DFT results

Q: What does PBEsol ΔSCF on r2SCAN+rVV10 geometries give for a surface Hf atom (bonded to 6 O, and to O of the adsorbate; 1.6 Å below the adsorbate-free surface's top heavy atom) beside the adsorbed product of the step (O)2HfCl2* + H2O → (O)2HfCl(OH)* + HCl (earlier: HfCl4 binds at O-H and loses Cl as HCl, then the grafted group loses Cl as HCl to another O-H) on hydroxylated monoclinic HfO2(-111), with 2.3 terminal OH and 2.3 bridging OH per nm² (coverage 0.76 per nm²) (remark: its lab check passed, but had no case like this; its calibration, in a metal, may not carry over; the product may have lower forms; less sure for a transition metal in a compound)?
A: The Hf 4f7/2 XPS binding energy referred to the vacuum level of the surface before adsorption and calibrated to a single measured peak is 21.26 eV.